Calculated properties

crystal	space group	system	lab value	functional	remark	result
AlNi3	P6_3/mmc, #194	neutral Al-on-Ni antisite, 24 atoms/cell	-	DFT-PBEsol	doubtful	net spin magnetization integrated over the cell 0.000 μB
HfSe3	P2_1/m, #11	Ni at the Se position (site 1 of 3), 1 out of 24	-	DFT-r2SCAN	doubtful: it includes the strain energy of another functional's geometry	energy of substitution 1.0 eV
Al6RuSi2	P-62m, #189	-	-	HISS	-	D(E) averaged from about 0.2 eV below to about 0.2 eV above EF 0.221 states/eV per atom
(001)-oriented InAg2 surface	I4_1/amd, #141	film 12.6 angstroms in thickness	-	vdW-DF2	-	work function Φ 4.5 eV
rutile SnO2	P42/mnm	-	band gap = 3.54 eV	GW (G0W0@r2SCAN)	-	calculated widest band gap in the vicinity of the Fermi level 2.970 eV; calculated HOMO-LUMO energy gap ΔEHL 2.970 eV
SnZrCa2N4	P2/m, #10	neutral vacancy on the Ca sublattice (site 1 of 2), 32-atom host supercell, chemical potentials taken from the elemental phases	-	r2SCAN+D3(BJ)-ATM	-	ΔEf 6.4 eV
Mg13Mn	C2/m	(100) surface, 12.3 Å film	-	DFT-PBEsol	not the ground state	work function Φ 3.7 eV
paramontroseite VO2	-	Sn at the vanadium position, 1 out of 8	-	WC	-	D(E) averaged from about 0.4 eV below to about 0.4 eV above EF 0.490 states/eV per atom; spin polarization ratio near the Fermi energy 95.59 %; net spin magnetization integrated over the cell 7 μB; highest spin moment of any atom 1.107 μB
Si5C	P-3m1	B substituting for C, 1 in 6	-	DFT-HSE06	-	D(E) averaged from about 0.4 eV below to about 0.4 eV above EF 0.071 states/eV per atom
Al3PAs2	C2, #5	neutral vacancy on the P sublattice, 48 atoms/cell	-	r2SCAN+rVV10	-	net spin magnetization integrated over the cell 1 μB; highest spin moment of any atom 0.049 μB
La5Si3O	Fmmm, #69	S at the O position, 1 out of 4	-	DFT-r2SCAN	doubtful: the cells may differ in a second way, such as a distortion that only some of them made, so their differences needn't come from the stated change	cell length a 11.38 Å; b 11.44 Å; lattice constant c 14.67 Å
Ga2PdRu	Fm-3m, #225	Co at the Ru position, 1 out of 8	-	PBEsol+DMFT	-	largest screened d-shell local moment in the paramagnetic phase 0.418 μB; max. instantaneous d moment 1.446 μB